Simulation summary

r2SCAN predicts that La4Ir [I41/amd] has an electric field gradient (EFG) V<sub>zz</sub> at lanthanum nuclei of 6.70 ×10²¹ V/m², an EFG asymmetry parameter η at the La site of 0.79, a highest La NQR frequency of 6.68 MHz, an electric field gradient (EFG) V<sub>zz</sub> at iridium nuclei of -54.5 ×10²¹ V/m² and an EFG asymmetry parameter η at the Ir site of 0.00.
r2SCAN+rVV10 gives C<sub>24</sub>H<sub>16</sub>Au<sub>2</sub>N<sub>8</sub>Pt [P-1, triclinic] an electric field gradient (EFG) V<sub>zz</sub> at gold nuclei of -90.2 ×10²¹ V/m², an EFG asymmetry parameter η at the Au site of 0.09, an unsigned quadrupole coupling constant (QCC) of Au of 1192 MHz and a highest Au NQR frequency of 597 MHz.
r2SCAN predicts that AuAsO<sub>3</sub> [C2/m, monoclinic] has an electric field gradient (EFG) V<sub>zz</sub> at gold nuclei of -16.3 ×10²¹ V/m², an EFG asymmetry parameter η at the Au site of 0.00, an unsigned quadrupole coupling constant (QCC) of Au of 216 MHz and a highest Au NQR frequency of 108 MHz.
r2SCAN predicts that Ca<sub>3</sub>AuSi<sub>2</sub> [P2<sub>1</sub>/c, monoclinic] has an electric field gradient (EFG) V<sub>zz</sub> at gold nuclei of -41.7 ×10²¹ V/m², an EFG asymmetry parameter η at the Au site of 0.84, an unsigned quadrupole coupling constant (QCC) of Au of 552 MHz and a highest Au NQR frequency of 306 MHz.
r2SCAN predicts that ScPt<sub>2</sub>In<sub>7</sub> [I4/mmm, tetragonal] has an electric field gradient (EFG) V<sub>zz</sub> at platinum nuclei of -1.55 ×10²¹ V/m² and an EFG asymmetry parameter η at the Pt site of 0.00.
r2SCAN predicts that Hf<sub>2</sub>Pt<sub>9</sub>Zn [P4/mmm, tetragonal] has an electric field gradient (EFG) V<sub>zz</sub> at hafnium nuclei of -1.15 ×10²¹ V/m², an unsigned quadrupole coupling constant (QCC) of Hf of 93.9 MHz and a highest Hf NQR frequency of 20.1 MHz.
r2SCAN predicts that Mg<sub>2</sub>NiPt [Cmmm, orthorhombic] has an electric field gradient (EFG) V<sub>zz</sub> at platinum nuclei of 12.9 ×10²¹ V/m² and an EFG asymmetry parameter η at the Pt site of 0.21.
r2SCAN predicts that PbAlIrO<sub>6</sub> [P-31c, trigonal] has an electric field gradient (EFG) V<sub>zz</sub> at iridium nuclei of 12.2 ×10²¹ V/m², an EFG asymmetry parameter η at the Ir site of 0.00, an unsigned quadrupole coupling constant (QCC) of Ir of 240 MHz and a highest Ir NQR frequency of 120 MHz.
r2SCAN predicts that Y<sub>5</sub>Au<sub>2</sub>Sb [I4/mcm, tetragonal] has an electric field gradient (EFG) V<sub>zz</sub> at gold nuclei of -17.5 ×10²¹ V/m², an EFG asymmetry parameter η at the Au site of 0.66, an unsigned quadrupole coupling constant (QCC) of Au of 232 MHz and a highest Au NQR frequency of 124 MHz.
r2SCAN predicts that Ni<sub>8</sub>Pt<sub>2</sub>Sb [C2/m, monoclinic] has an electric field gradient (EFG) V<sub>zz</sub> at platinum nuclei of 3.80 ×10²¹ V/m² and an EFG asymmetry parameter η at the Pt site of 0.67.
r2SCAN gives MgPtCuZn [I-4m2, tetragonal] an electric field gradient (EFG) V<sub>zz</sub> at platinum nuclei of 2.63 ×10²¹ V/m² and an EFG asymmetry parameter η at the Pt site of 0.00.
r2SCAN predicts that AuSbTeO<sub>6</sub> [P-31c, trigonal] has an electric field gradient (EFG) V<sub>zz</sub> at gold nuclei of -4.94 ×10²¹ V/m², an EFG asymmetry parameter η at the Au site of 0.00, an unsigned quadrupole coupling constant (QCC) of Au of 65.3 MHz and a highest Au NQR frequency of 32.6 MHz.